Calculated properties

When MgInGa4S8 (F-43m) (-2% [111] uniaxial strain) is calculated with LAK, the DOS within ~0.4 eV of E_F is 0.179 states/eV per atom.
We ran LDA on ZnSnN2 (I-42d) (on the lattice of ZnTiN2) and found that its calculated energy gap is 0.36 eV.
We ran MGGAC on RbTlSe (R3m) and found that its direction-averaged hole mass m_h (harmonic mean) is 1.020 m_e.
When ordered Cd0.5Zn0.5Se0.5Te0.5 (P3m1) (biaxial ε_∥ = -1.5%, (0001) plane) is calculated with HSE, the calculated E_g^dir is 1.021 eV, the E_strain is 3.607 meV/atom and the ⟨σ_∥⟩ (tension positive) is -1.353 GPa.
When WIr (I41/amd) is calculated with r2SCAN-L, the DOS within ~0.2 eV of E_F is 0.825 states/eV per atom and the average v_F is 4.676 10⁵ m/s.
We ran vdW-DF-C09 on AsSeCl (P3m1) (+1.5% biaxial strain in the (0001) plane) and found that its calculated E_g^dir is 0.939 eV.
When BaOCl (C2/m) is calculated with PBEsol+D3, the volume is 22.8 Å3/atom.
We ran mBEEF on MgBe2ZnSe4 (P-42m) and found that its volume is 20.7 Å3/atom.
When RbIrSe2 (R-3m) is calculated with GGA-PBEsol, the Debye temperature Θ_D from the average sound velocity is 245.7 K.
We ran HSE on zincblende Si0.5Ge0.5 (F-43m) (+0.75% [110] uniaxial strain) and found that its calculated E_g^dir is 2.405 eV, its E_strain is 0.587 meV/atom and its applied uniaxial stress (σ > 0 for tension) is 1.170 GPa.
When Sr4MnCuO6 (C2/m) is calculated with GGA-PBEsol, the volume is 14.3 Å3/atom.
When RbSnGaF6 (P1) is calculated with HSE, the calculated E_g^dir is 5.935 eV.
We ran GGA-PBEsol on SnGe3Si8 (P3m1) and found that its Hill-averaged shear modulus G_H is 49.35 GPa, its Hill-averaged Young's modulus is 122.8 GPa, its stiffness matrix element C11 is 148.3 GPa, its stiffness matrix element C12 is 50.03 GPa, its stiffness matrix element C13 is 38.19 GPa and its stiffness matrix element C33 is 168.9 GPa.
We ran r²SCAN on Mg2NiAg (Fm-3m) (remark: without LO-TO splitting) and found that its ω_max(Γ) is 284 1/cm.
We ran HSE12+SOC on ordered ZrTaAl0.75Ga0.25 (Amm2) and found that its volume is 19.3 Å3/atom.
When Ba2TiMnSe6 (P-3m1) (+1.5% biaxial strain in the (0001) plane) is calculated with GGA-PBEsol (remark: not the ground state), the min. optical phonon freq. at Γ (imag. as negative) is -42.23 1/cm.
We ran GGA-PBEsol on Sc2Se2Te (Immm) and found that its volume is 25.8 Å3/atom.
We ran PET-OMat-S (machine-learned potential) on ScPtPdZn (I-4m2) and found that its stiffness matrix element C44 is 65.33 GPa, its ν_H is 0.344, its longitudinal sound velocity v_l (polycrystalline) is 4.301 km/s, its isotropic aggregate V_S is 2.095 km/s and its Debye temperature Θ_D from the average sound velocity is 277.6 K.
When CsKSb2O4 (C2) is calculated with optB86b-vdW (remark: doubtful: it includes the strain energy of another functional's geometry), the formation energy from the elements is -1.66 eV atom⁻¹.
We ran HSE on Zr4CO3 (Pm-3m) and found that its volume is 12.0 Å3/atom.
When ordered Cd0.25Zn0.75S0.5Se0.5 (Pm) is calculated with PET-MAD-S 1.6 (machine-learned potential), the Hill-averaged shear modulus G_H is 26.09 GPa, the Hill-averaged Young's modulus is 68.87 GPa, the ν_H is 0.320, the longitudinal sound velocity v_l (polycrystalline) is 4.489 km/s, the isotropic aggregate V_S is 2.310 km/s and the Debye temperature Θ_D from the average sound velocity is 272.7 K.
When Zr3Co4Ge4 (Immm) is calculated with GGA-PBEsol, the formation energy from the elements is -0.72 eV atom⁻¹.
We ran HSE on ordered Ga0.25In0.75As (P2/m) and found that its DOS within ~0.2 eV of E_F is 0.272 states/eV per atom.
When NiAl2 (Immm) is calculated with r²SCAN, the DOS within ~0.2 eV of E_F is 0.263 states/eV per atom and the average v_F is 7.608 10⁵ m/s.